- monoclinic Hf4SiGe3 (Pm): WC (remark: doubtful: it includes the strain energy of another functional's geometry) energy of mixing from HfSi and HfGe in the Pnma structure 7.741 meV/atom
- Hf2SiGe (Pmn21): WC (remark: doubtful: it includes the strain energy of another functional's geometry) energy of mixing from HfSi and HfGe in the Pnma structure 17.23 meV/atom